Simulation summary

| Formula | Symmetry | Functional | ΔHf [eV/atom] | measured |
|---|---|---|---|---|
| NaCl-type LaN | - | AM05 | -1.3 | formation enthalpy -71 kcal/mol (298 K) |
| Pb5S2I6 | C2/m, monoclinic | OFR2 | -0.7 | - |